First-principles data

When Bi on the Te site in ordered CdTe0.25Se0.75 (space group Pmm2, No. 25) is calculated with the study of a defect (r2SCAN+rVV10, against HSE06's band edges, with one trapped carrier's self-interaction removed), the defect's formation energy in mid-gap, under the growth that favours it is 1.01 eV.